DFT results

| Compound | Symmetry | Method | Result |
|---|---|---|---|
| Cs3CuCd2F9 | C2/m, no. 12 | DFT-HSE06 | theoretical energy band gap 4.06 eV |
| CrSnSeF2 | P4/mmm, no. 123 | DFT-r2SCAN | average QTAIM atomic volume of Cr 10.3 Å3; average QTAIM atomic volume of Sn 24.5 Å3; average QTAIM atomic volume of Se 27.0 Å3; average QTAIM atomic volume of F 14.3 Å3 |
| Y3Ni3Al | Cmcm, no. 63 | DFT-r2SCAN | interband imaginary permittivity ε″ at 0.5 eV 94; interband imaginary permittivity ε″ at 0.75 eV 59; interband imaginary permittivity ε″ at 1 eV 38; interband imaginary permittivity ε″ at 1.25 eV 26; interband imaginary permittivity ε″ at 1.5 eV 21; interband imaginary permittivity ε″ at 2 eV 16 |
| C6H6CrN4S2 | P212121, no. 19 | r²SCAN+rVV10 | density 1.71 g/cc |
| La3Au8Sn3 | C2/m, no. 12 | DFT-r2SCAN | density of states at the Fermi energy 0.38 per eV per atom |
| AgInSn2Se6 | C2/c, no. 15 | r²SCAN+rVV10 | centre of gravity of the occupied Sn 5s states with respect to the top of the valence band -8.25 eV; 5p-projected electron count per Sn site in the occupied bands 2.0; 4p-projected electron count per Se site in the occupied bands 4.5; centre of gravity of the occupied Se 4p states with respect to the top of the valence band -2.61 eV |
| La12YIn3 | P4/mmm, no. 123 | DFT-r2SCAN | magnetization M 0.03 Bohr magnetons per atom |
| Y2NiCu3Ga4 | P-4m2, no. 115 | DFT-r2SCAN | perceptual lightness L* 78; CIELAB a* (+ red, − green) 5; color parameter b* 7; colour coordinate C* (CIELAB) 9 |
| Rb3TiOF5 | I4mm, no. 107 | DFT-HSE06 | theoretical direct band gap 6.23 eV; theoretical band-gap energy (incl. SOC) 6.22 eV |
| CuAl3As2Se2 | P-4m2, no. 115 | DFT-r2SCAN | average net Bader charge per Cu atom 0.41 e; average net Bader charge per Al atom 2.13 e; average net Bader charge per As atom -2.09 e; average net Bader charge per Se atom -1.30 e |
| Na2Np2VS6 | C2/m | DFT-r2SCAN | modulus of the Np atomic spin moment with SO coupling 2.92 μ_B; modulus of the V atomic spin moment with SO coupling 2.23 μ_B; total spin magnetic moment with spin-orbit coupling 8.73 μB per formula unit |
| CaAgTi(PO4)3 | R3c, no. 161 | r²SCAN shifted to the HSE06 gap | theoretical excess of the optical onset over the energy gap 0.05 eV; photon energy hν at the 10 per micron onset of direct absorption 2.14 eV; direct absorption coefficient at 589 nm 0.00 per μm; theoretical maximum power conversion efficiency of a 0.5 μm thick solar cell from direct absorption 19.3 % |
| BaMgIrSi | P4/nmm | DFT-r2SCAN | average net Bader charge per Ba atom 1.20 e; average net Bader charge per Mg atom -0.32 e; average net Bader charge per Ir atom -1.51 e; average net Bader charge per Si atom 0.63 e |
| CaLa3Mg | C2/m, no. 12 | DFT-r2SCAN | magnetization M 0.00 Bohr magnetons per atom |
| TiNiSi-type TbPdAl | - | DFT-r2SCAN | stiffness matrix element C11 141 GPa; stiffness matrix element C12 71.2 GPa; stiffness matrix element C13 85.9 GPa; stiffness matrix element C22 161 GPa; stiffness matrix element C23 87.3 GPa; stiffness matrix element C33 145 GPa |
| La2Pd4InSn | P-3m1, no. 164 | DFT-r2SCAN | unscreened free-electron (Drude) plasma energy 4.39 eV; minimum principal-axis bare plasma energy ħω_p,min 2.61 eV; position of the lowest plasmon resonance 11.51 eV; −ε1/ε2 at 633 nm 0.55; solar absorptance at zero transmittance 41 %; luminous transmittance of a 10 nm thick film 52 % |
| Zr8Zn | I4/mmm, no. 139 | DFT-r2SCAN | position of the reflectivity dip 520 nm; reflectance at the dip 52 % |
| Ca2Pd2Au | Immm, no. 71 | DFT-r2SCAN | modulus of elasticity in shear 25.4 GPa; Young's modulus 68.7 GPa; Poisson's ratio σ 0.35; density 7.55 g/cc; bulk modulus B 75.0 GPa; universal anisotropy 1.1 |
| LaRh2Al3 | Cmcm, no. 63 | DFT-r2SCAN | La 5d contribution to N(EF) in states per eV per La atom 0.74; La 4f contribution to N(EF) in states per eV per La atom 0.078; Rh 4d contribution to N(EF) in states per eV per Rh atom 0.36; Al 3p contribution to N(EF) in states per eV per Al atom 0.31 |
| SrLa2Ni2 | P4/mbm, no. 127 | DFT-r2SCAN | perceptual lightness L* 80; CIELAB a* (+ red, − green) 0.00; color parameter b* 3; colour coordinate C* (CIELAB) 3 |
| Ca2Ni4AlGe3 | P-4m2, no. 115 | DFT-r2SCAN | density of states at the Fermi energy 0.61 per eV per atom |
| MnSi2 | P4/mmm, no. 123 | DFT-r2SCAN | magnetization M 0.00 Bohr magnetons per atom |
| Sc3Ni4B4C3 | I4/mmm, no. 139 | DFT-r2SCAN | 3d-projected electron count per Sc site in the occupied bands 1.7; Sc 3d-band center vs. EF (occupied states) -3.17 eV; 3d-projected electron count per Ni site in the occupied bands 8.8; Ni 3d-band center vs. EF (occupied states) -2.75 eV; 2p-projected electron count per B site in the occupied bands 2.7; B 2p-band center vs. EF (occupied states) -5.12 eV |
| CsNdS2 | P63/mmc, no. 194 | r²SCAN+rVV10 | conduction-band effective mass parallel to the ab plane 0.51 m_e; effective mass of electrons along the crystallographic c axis 0.61 m_e |
| Ni4Cu5 | I4/mmm | DFT-r2SCAN | Ni 3d contribution to N(EF) in states per eV per Ni atom 1.40; Cu 3d contribution to N(EF) in states per eV per Cu atom 0.17 |
| K2UI2Cl4 | C2/m, no. 12 | r²SCAN+U | principal component of the electric field gradient at the potassium site 0.54 ×10²¹ V/m²; asymmetry parameter of the electric field gradient at K 0.18; absolute value of eQV_zz/h at the potassium nucleus 0.793 MHz; maximum potassium nuclear quadrupole resonance (NQR) frequency 0.399 MHz; principal component of the electric field gradient at the iodine site 13.0 ×10²¹ V/m²; asymmetry parameter of the electric field gradient at I 0.17 |
| Zr3Ni | P4/mmm, no. 123 | DFT-r2SCAN | density of states at the Fermi energy 0.81 per eV per atom |
| CsCuZrSe3 | Cmcm, no. 63 | r²SCAN+rVV10 shifted to the HSE06 gap | refractive index at 589 nm for light polarized along a 3.66; nb(589 nm) 2.67; index of refraction for c-polarized light (589 nm) 3.65 |
| C10H6Cd2O10 | C2/c, no. 15 | r²SCAN+rVV10 | energy separation between the two highest valence bands 0.00 eV |
| AuAsO4 | Cc, no. 9 | r²SCAN+rVV10 | me* (7° from [100]) 0.73 m_e; conduction-band effective mass at 7° from the normal to the (001) plane 9.8 m_e; electron effective mass along b 31 m_e |
| CaHfPt2 | P4/mmm, no. 123 | DFT-r2SCAN | interband imaginary permittivity ε″ at 0.5 eV 46; interband imaginary permittivity ε″ at 0.75 eV 42; interband imaginary permittivity ε″ at 1 eV 36; interband imaginary permittivity ε″ at 1.25 eV 19; interband imaginary permittivity ε″ at 1.5 eV 13; interband imaginary permittivity ε″ at 2 eV 8.8 |
| ScAu2 | I4/mmm, no. 139 | DFT-r2SCAN | (ρλ)_max (worst transport axis) 17.2 ×10⁻¹⁶ Ω m² |